Calculated properties

Crystal	Case	Method	Remark	Initial-state ΔBE(Zn 1s) vs. the Zn mean in the defect-free film [eV]	Zn 1s BE shift (initial state only, same atom, defective minus pristine) [eV]
amorphous In-Ga-Zn-O (In:Ga:Zn = 5:1:6)	Zn atom (bonded to 4 O; to 5 O without the defect; 3.77 Å from the defect) at an O vacancy (charge 0; the missing O was bonded to 1 In, 1 Ga and 1 Zn; nearest metals Zn at 1.5 Å, Ga at 1.7 Å, In at 2.7 Å, Zn at 3.2 Å and Zn at 3.4 Å)	r²SCAN	not checked against measurements; a learned potential made the glass; it may ionize in a larger cell; with the core hole its sign may differ	0.07	0.12
amorphous In-Ga-Zn oxide (In:Ga:Zn = 5:1:3)	Zn atom (bonded to 4 O; 2.66 Å from the defect) at an O vacancy holding two H (charge +2; as one H on metal and a hydroxyl; the missing O was bonded to 3 In and 1 Ga; nearest metals Ga at 1.8 Å, In at 2.3 Å, In at 2.3 Å, In at 2.3 Å and In at 3.5 Å)	r²SCAN	not checked against measurements; a learned potential made the glass; without the cell's charged background, about 0.2 eV higher per unit of positive charge; with the core hole its sign may differ	0.50	0.23
low-density non-crystalline InGaZnO₄ (mass density 5.53 g/cm³)	Zn atom (bonded to 4 O; 3.97 Å from the defect) at an O vacancy (charge 0; the missing O was bonded to 1 In, 2 Ga and 1 Zn; nearest metals Zn at 1.5 Å, Ga at 1.7 Å, Ga at 2.3 Å, In at 2.4 Å and Ga at 3.7 Å)	r²SCAN	not checked against measurements; a learned potential made the glass; with the core hole its sign may differ	-0.62	0.01
amorphous In-Zn oxide (In:Zn = 1:3)	Zn atom (bonded to 4 O; 3.47 Å from the defect) at an O vacancy (charge +2; the missing O was bonded to 2 In and 2 Zn; nearest metals In at 1.6 Å, Zn at 2.8 Å, In at 2.8 Å, Zn at 3.2 Å and Zn at 3.2 Å)	r²SCAN	not checked against measurements; a learned potential made the glass; includes a lasting rearrangement of the glass; without the cell's charged background, about 0.2 eV higher per unit of positive charge; with the core hole its sign may differ	-0.30	-0.23